First-principles data

## m-hafnium oxide, complex of a tantalum atom occupying a hafnium lattice site and a barium atom occupying a hafnium lattice site, net spin 1 μB at charge 0 and 0 μB at charge -1, in a metastable form at charge -1
DD-r2SCAN + one-dimensional multiphonon theory with HSE06 coupling results
remark: one charge is never the lowest (negative U); the host also self-traps holes; from an extrapolated curve; such values missed their lab check badly, and real capture can be far faster
direct NMP hole capture cross section, 300 K, charge state -1: 2.9e-15 cm²

## wurtzite AlN (space group P63mc), Ca on Al's site next to interstitial H, net spin 1 μB at charge +1 and 0 μB at charge 0
r2SCAN + one-dimensional multiphonon theory with HSE06 coupling results
remark: such values missed their lab check badly, and real capture can be far faster
direct NMP hole capture cross section, 300 K, charge state 0: 4.6e-16 cm²

## alpha-Al2O3 (space group R-3c), C on O's site next to interstitial H, net spin 0 μB at charge +3 and 1 μB at charge +2, in a metastable form at charge +2
HISS + one-dimensional multiphonon theory with HSE06 coupling results
remark: it has rearranged away from the named sites; one charge is never the lowest (negative U); the carrier changes its orbital on the way; one vibration describes it poorly; from an extrapolated curve; such values missed their lab check badly, and real capture can be far faster
direct non-radiative multiphonon capture cross-section for electrons at 300 K, defect initially in charge state +3: 1.7e-14 cm²

## beta-silicon nitride (space group P6_3/m, hexagonal), complex of a silicon antisite on the nitrogen site and a magnesium atom occupying a silicon lattice site, on the N site with 3 Si neighbours at a mean 1.74 Å, net spin 1 μB at charge -2 and 0 μB at charge -3
r2SCAN + one-dimensional multiphonon theory with HSE06 coupling results
remark: the pair isn't bound at some charges; the repulsion is overstated; depends on where the coupling is taken; such values missed their lab check badly, and real capture can be far faster
direct non-radiative multiphonon capture cross-section for electrons at 300 K, defect initially in charge state -2: 6.5e-19 cm²